Calculated properties

B3LYP-D4/C-PCM with no outer waters predicts that MoO<sub>2</sub>(C<sub>3</sub>H<sub>2</sub>O<sub>4</sub>)(OH)(H<sub>2</sub>O)⁻ (aq) (distorted octahedral, singlet, ligand bound by 2 carboxyl O; ligand, in any protonation state: malonate) has a shortest bond length from Mo to the ligand's carboxyl O of 2.035 Å, a longest bond length from Mo to the ligand's carboxyl O of 2.159 Å, a shortest bond length from Mo to oxo of 1.703 Å, a longest bond length from Mo to oxo of 1.710 Å, a bond length from Mo to hydroxide of 1.916 Å and a bond length from Mo to water of 2.428 Å.